Al15Hf5La3O37 [Cc]; GGA-PBEsol (remark: doubtful: the cell isn't fully relaxed); enthalpy of formation -3.12 eV atom⁻¹
Ca2O6ScTa [P4/mmm]; r2SCAN meta-GGA; enthalpy of formation -3.36 eV atom⁻¹
Hg2MgTe6Zn3 [C2]; HSE06 hybrid DFT; enthalpy of formation -0.56 eV atom⁻¹
Cu2GeO4Sr [I-42m]; TM; enthalpy of formation -1.53 eV atom⁻¹
CGaTa2 [R-3m]; HSE06 hybrid DFT; enthalpy of formation -0.54 eV atom⁻¹
AgPdSn6 [R-3]; r2SCAN meta-GGA; enthalpy of formation 0.03 eV atom⁻¹
C2Hf3Zr [C2/m]; OFR2 (remark: doubtful: it includes the strain energy of another functional's geometry); enthalpy of formation -0.77 eV atom⁻¹
CoNi5Pt2 [I4/mmm]; WC (remark: doubtful: it includes the strain energy of another functional's geometry); enthalpy of formation -0.01 eV atom⁻¹
ReTe2 [P-3m1]; DFT-LDA (remark: doubtful: it includes the strain energy of another functional's geometry); enthalpy of formation 0.33 eV atom⁻¹
GaInLu4N2 [P-6m2]; GGA-PBEsol; enthalpy of formation -1.15 eV atom⁻¹
CuFe4V4Zn3 [I4mm]; r2SCAN meta-GGA (remark: doubtful); enthalpy of formation -0.01 eV atom⁻¹
Al3Mg3O14Si2Ta [P321]; MACE-MPA-0 (machine-learned potential); enthalpy of formation -2.96 eV atom⁻¹
Ba3HfO9Sc2 [P-3m1]; vdW-DF-cx; enthalpy of formation -3.43 eV atom⁻¹
BeHgSe4Sn2 [P2/m]; PET-OMat-S (machine-learned potential); enthalpy of formation -0.22 eV atom⁻¹
AgNiSn2U2 [P-6m2]; GGA-PBEsol; enthalpy of formation -0.05 eV atom⁻¹
Al2HfO6Pb [Amm2]; r2SCAN+rVV10; enthalpy of formation -3.05 eV atom⁻¹
SrTiSb [I4/mmm]; SevenNet-l3i5 (machine-learned potential) (remark: doubtful: it relaxed to a cell whose proportions differ from the given one's by over 8%); enthalpy of formation -0.62 eV atom⁻¹
TaSeS [R3m], R3m order with 15% unlike pairs; mBEEF (remark: doubtful: it includes the strain energy of another functional's geometry); enthalpy of formation -0.87 eV atom⁻¹
SSe7Sn3Zr [Cm]; r2SCAN+SOC (remark: doubtful: it includes the strain energy of another functional's geometry); enthalpy of formation -0.70 eV atom⁻¹
BeHg3Se3Te [Amm2]; HSE06 hybrid DFT; enthalpy of formation -0.31 eV atom⁻¹
PdY2Zn [P4/mmm]; GGA-PBEsol; enthalpy of formation -0.62 eV atom⁻¹
ClO3RbRe [P2_1/m]; HSE06 hybrid DFT (remark: doubtful: it includes the strain energy of another functional's geometry); enthalpy of formation -1.47 eV atom⁻¹
MoNb2O6 [P-31m]; RPA@r2SCAN; enthalpy of formation -2.28 eV atom⁻¹
Hf3O8Zr [P-4m2]; SCAN (remark: doubtful: it includes the strain energy of another functional's geometry); enthalpy of formation -3.87 eV atom⁻¹